Calculated properties

Calculations on Mo2SSeTe2 (space group Cm) (+6.75% shear strain between [100] and [010]) with rVV10 yield an average nearest-neighbor distance of 2.565 Å, a minimum distance from Te to its nearest neighbors of 2.730 Å and a longest center-to-vertex distance in the Te coordination polyhedron of 2.772 Å.